Calculated properties

Calculations on the Cu_5 cluster on OH/H-terminated Si(100)-(2×1) (one OH and one H per dimer, all OH on the same side of the dimer row) with r2SCAN+rVV10 (remark: this method missed its lab check; reactions weren't searched for, so a lower one may exist) yield an energy of a form that breaks surface bonds, relative to the lowest intact form of -1.39 eV.